r2SCAN+rVV10 run on hydrogenated amorphous silicon carbonitride (a-SiCN:H, 39 at.% H, Si₃₆N₂₂C₂₈H₅₄ cell), one CO molecule, at one cell's lowest site, centred 2.96 Å from the nearest atom of the undisturbed glass, closest contact C to H 2.66 Å, at rest (remark: the glass is a bond-switching model; for the intact gas, which may also react with the glass) finished: Bader charge of the molecule = -0.02 e, bond length in the molecule = 1.138 Å, largest displacement of an atom of the glass = 0.25 Å, strain energy of the glass = 0.01 eV
r2SCAN+rVV10 run on BuPO3H2 adsorbed on Si(100)-(2×1), with one Cl on each dimer atom, coverage 0.42 per nm², intact (remark: at best metastable, as a reacted form is lower in r2SCAN+rVV10; a bond of the surface opens) finished: shortest bond from adsorbate O to surface Si = 1.71 Å, shortest hydrogen bond (O-H···Cl, from the adsorbate's H to the acceptor) = 2.09 Å, largest change in P-O bond length on adsorption = 0.071 Å, largest change in O-H bond length on adsorption = 0.023 Å, largest change in P-C bond length on adsorption = -0.022 Å
ωB97X-D3(BJ) run on gaseous In(OH)⁺, doublet, cation of: hydroxoindium finished: Hirshfeld charge on the In atom = 1.04 e, Hirshfeld charge on the hydroxo ligand = -0.05 e, Hirshfeld spin population on the In atom = 0.59, Hirshfeld spin population on the hydroxo ligand = 0.41
PBE0-D3(BJ)//ωB97X-D3(BJ) run on gas-phase reaction RuCp2 + Si(OH)4 → Ru(OSi(OH)3)Cp + CpH, second reactant: a molecular model of a silanol, in a model with no Si-H; surface modeled: silica (remark: not checked against measurements; the saddle lies below the separated products) finished: activation enthalpy at 298 K (from separated reactants, singlet path) = 179.2 kJ/mol